Calculations on Mg2Cd2S3Se [Cmmm] (-1% biaxial strain in the (010) plane) with PBE yield a d_max from Cd to its first coordination shell of 2.773 angstrom and a strain perpendicular to the (010) plane of 0.752 %.
Calculations on Cd2PbS3 [#9] (under uniaxial strain of -2.4% in the [010] direction) with PBEsol yield a d_max from Cd to its first coordination shell of 2.545 angstrom and an average Poisson strain of 1.234 %.
With PBEsol, we obtain for Mg3Cd2O5 [Immm] a d_max from Cd to its first coordination shell of 2.408 angstrom.
Calculations on HgCdS2 [#8] (under uniaxial strain of +0.5% in the [100] direction) with r²SCAN yield a d_max from Cd to its first coordination shell of 2.556 angstrom and an average Poisson strain of -0.186 %.
With PBEsol, we obtain for CdZnW2O8 [P2] (+3% uniaxial strain along [010]) a d_max from Cd to its first coordination shell of 2.376 angstrom and an average Poisson strain of -0.830 %.
With PBEsol, we obtain for Zn3CdMg2O6 [#8] ((001)-plane biaxial strain: +0.5%) a d_max from Cd to its first coordination shell of 2.165 angstrom and a strain perpendicular to the (001) plane of -0.764 %.
With PBE+D3(BJ), we obtain for HgCdCl2Br2 [#11] (under uniaxial strain of +0.8% in the [010] direction) a d_max from Cd to its first coordination shell of 2.800 angstrom and an average Poisson strain of -0.276 %.